DFT results

Calculations on intermetallic Fe3In (space group Pm-3m) with r2SCAN meta-GGA yield a shear modulus μ of 36 GPa and an elastic modulus of 98 GPa.
With r2SCAN meta-GGA, we obtain for the (310) facet of calcium cobalt nitride Ca4CoN4 (space group I4/m) (remark: may be polar) a γ_surf of 0.44 J/m2.
Calculations on the cobalt aluminum titanium oxide Co3AlTiO8 (space group R-3m) with HSE06 hybrid DFT yield a total magnetic moment per atom of 0.00 μB per atom.
Calculations on the lanthanum manganese antimonide LaMn4Sb12 (space group Im-3) (double counting: fixed, kelvin: 600) with PBEsol+DMFT at 600 K with a fixed double counting yield a percentage of magnetic-ion-derived states at the poorer edge of the DMFT gap Eg, reported as 0 if Eg is zero or set by a wide band of 0.00 %.
With r2SCAN meta-GGA, we obtain for YMn2Si2C (space group P4/mmm) an E_form of -0.46 eV atom⁻¹.
With r2SCAN+rVV10, we obtain for AgSiTe2 (space group P2_1/c) an average volume per atom of 29.5 A^3/atom.
With r2SCAN meta-GGA, we obtain for Li2CoFeAlS5 (space group P1) an E_form of -1.03 eV atom⁻¹.
Calculations on Ni6Pd8In (space group P-3) with r2SCAN meta-GGA (remark: the magnetic order is undecided) yield a total magnetic moment per atom of 0.35 μB per atom.
Calculations on the yttrium tantalum telluride Y2TaTe5 (space group Pnma) with r2SCAN+rVV10 (remark: the magnetic order is undecided) yield a maximum magnetic moment on an individual atom of 0.68 μ_B, a saturation magnetisation μ_0M_s of 0.05 T, an abs((N_↑ − N_↓)/(N_↑ + N_↓)) at EF of 100 % and a FM stabilisation energy against the most favourable competing order of 3 meV per magnetic atom.
Calculations on SbI2Cl (space group P21) with r2SCAN+rVV10 yield an E_form of -0.56 eV atom⁻¹.
Calculations on the silver oxide Ag2O3 (space group Fdd2) (spin polarization neglected) with r2SCAN meta-GGA yield a mass density of 7.00 g/cm^3 and a cohesive energy of the solid of 2.90 eV atom⁻¹. Experimentally, Ag2O3 (Fdd2) has a density of 7.084 g/cm³.
Calculations on the calcium molybdenum oxide Ca3MoO5 (space group C2/m) with r2SCAN meta-GGA yield a mass density of 3.96 g/cm^3, an energy above the lowest-energy combination of other phases of 135 meV atom⁻¹ and a cohesive energy of the solid of 5.67 eV atom⁻¹.
With r2SCAN+rVV10, we obtain for Cu2SiO3(SeO3) (space group P21/c) a maximum magnetic moment on an individual atom of 0.65 μ_B, a saturation magnetisation μ_0M_s of 0.00 T and a FM stabilisation energy against the most favourable competing order of -18 meV per magnetic atom.
With r2SCAN+rVV10, we obtain for Tm2Ge3Te6 (space group C2) an average volume per atom of 30.3 A^3/atom.
Calculations on intermetallic ScNb3Fe8 (space group R3m) with r2SCAN meta-GGA yield a bulk modulus K of 156 GPa.
Calculations on the lanthanum rhodium selenide La2RhSe (space group R-3m) with r2SCAN meta-GGA yield a mass density of 6.85 g/cm^3 and a N(EF) of 0.63 per eV per atom.